First-principles data

Q: What does ωB97M-V/SMD//B3LYP-D4 with no outer waters give for aqueous [Fe(C2O4)3]³⁻ (distorted octahedral, sextet, ligand bound by 6 carboxyl O; ligand, in any protonation state: oxalate)?
A: The IAO partial charge of Fe is 1.90 e, the mean intrinsic atomic orbital charge per oxalate ligand is -1.63 e and the spin population on Fe is 4.31.

Q: What does r2SCAN ΔSCF give for an O atom (neighbours Ga at 1.78 Å (which has 4 O), In at 2.15 Å (6 O), In at 2.15 Å (5 O); 3.81 Å from the defect) at interstitial H (charge -1; as H on metal; nearest metals In at 1.8 Å, In at 1.9 Å, Ga at 3.1 Å, In at 3.2 Å and In at 3.4 Å) in amorphous ternary oxide containing indium and gallium in a mole ratio of 3 to 1 (remark: not checked against measurements; a learned potential made the glass; usually not the lowest form at this charge; includes a lasting rearrangement of the glass; without the cell's charged background, about 0.2 eV higher per unit of positive charge)?
A: The ΔBE(O 1s) relative to the O mean in the defect-free film is -0.06 eV.

Task: estimate the ωB97X-D3(BJ) result for gas-phase H2O activation by IrCl(CO)2 through oxidative addition to yield IrH(OH)Cl(CO)2.
Answer: Ir Hirshfeld charge (product) 0.25 e

Task: estimate the RPBE result for the B-doped Σ3(110) twist grain boundary in bcc molybdenum (solute concentration at the boundary of 1 atom/0.84 nm²) (remark: the same calculation in r2SCAN missed its lab check).
Answer: ΔE_seg for the lowest-energy segregation site, bulk Mo interstitial reference (negative = attractive) -1.17 eV

Task: estimate the rev-vdW-DF2 result for an antiparallel bilayer of MgCl2 on H-MoTe2 sliding from AbA BaC to AbA CbA stacking (sites lettered from the bottom, anions in capitals, strained to a common lattice) (remark: not checked against measurements; sensitive to the choice of valence shells).
Answer: interlayer Eb (AbA BaC) 15.07 meV/Å^2, interlayer slip barrier from AbA BaC stacking 12.61 meV per unit cell, interlayer sliding barrier per unit area starting from the AbA BaC configuration 1.150 meV/Å^2, sliding barrier (out of AbA CbA stacking) 6.23 meV per unit cell and maximum shear stress along the interlayer sliding path out of AbA BaC 253 MPa

Q: What does ωB97M-V//r2SCAN+rVV10 give for the reaction Ge2H6(g) + H* → GeH3* + GeH4(g) (exchange with a surface group; the molecule's Ge atom gives one of its own H atoms to the leaving group, and takes the surface's) at a surface Si atom on H-covered Si(110) (1.25 nm² cell) (remark: not checked against measurements; a lower path may exist)?
A: The energy barrier measured from the adsorbed state is 1.65 eV, the relative energy of the transition state (zero = separated reactants) is 1.35 eV, the reverse activation barrier measured from the adsorbed final state is 1.65 eV and the Ea,overall incl. desorption (largest energy increase from any state to a later one) is 1.65 eV.

Task: estimate the r2SCAN (VASP) result for thallium replacing gallium at the intrinsic stacking fault on the (111) plane in cubic gallium arsenide (GaAs) in F-43m (defect charge of 0) (remark: not checked against measurements).
Answer: segregation energy at the site closest to the fault plane (negative = bound) -0.038 eV

Task: estimate the scalar-relativistic CCSD(T) result for an isolated V⁰–Kr⁰ atom pair (spin-polarized (unrestricted), lowest state found) (remark: unlike r2SCAN's).
Answer: number of excess majority-spin electrons at a distance of 2.6 Å 3, number of excess majority-spin electrons at a distance of 2.8 Å 3 and number of excess majority-spin electrons at a distance of 3 Å 3

Q: What does ωB97M-V//ωB97X-D3(BJ) give for the gas-phase dissociation ScCp⁺ → Sc⁺ + Cp (remark: not checked against measurements)?
A: The fragmentation energy at 0 K is 4.56 eV.

Task: estimate the r2SCAN+rVV10 result for cation-codoped polar orthorhombic ZrO2 containing La (6.25% of cation sites) and Ta (6.25% of cation sites) ((001) epitaxial film, -2% biaxial strain, alloy modeled by one Zr28La2Ta2O64 SQS).
Answer: unit-cell volume per cation site 33.59 Å³, mean polar shift of the anions from ideal fluorite positions 0.295 angstrom and half the trace of the in-plane stress tensor (tensile positive) -9.1 GPa

Task: estimate the HSE06 ΔSCF on r2SCAN+rVV10 geometries result for a surface Zn atom (bonded to 3 O, and to N of the adsorbate; 1.6 Å below the adsorbate-free surface's top heavy atom) beside intact adsorbed HNMe2 on bare amorphous InGaZnO4 (coverage 0.86 per nm²) (remark: its lab check passed, but had no case like this; one small patch, and a learned potential made the glass).
Answer: zinc 2p3/2 core-electron binding energy shift (ΔCEBE) from the same level in the substrate 0.17 eV

Q: What does HSE06 give for F on C's site next to a vacancy of Si in 4H-SiC in P63mc (in its lowest form at each charge) (remark: not checked against measurements)?
A: The CTL (0/-1) referenced to the valence band edge, cell volume changed hydrostatically by -1.5% is 2.088 eV, the CTL (0/-1) referenced to the valence band edge, cell volume changed hydrostatically by +1.5% is 2.057 eV, the thermodynamic transition level ε(0/-1) relative to the valence band maximum under -2% biaxial strain in the (001) plane is 2.078 eV, the defect level E(0/-1) − Ev in the most stable orientation, uniaxially stressed along [100] to -1% strain is 2.056 eV and the defect level E(0/-1) − Ev in the most stable orientation, uniaxially stressed along [100] to +1% strain is 2.040 eV.